First-principles data

At the r2SCAN level, Pb2HfSnO6 (space group P4/mmm) (at 5 GPa) shows a dilatation ΔV/V of -2.608 %.
According to RPBE, VGaS<sub>4</sub> (space group Cmmm) (external pressure of 7.5 GPa) has a density of states within about 0.2 eV of the Fermi energy of 0.387 states/eV per atom.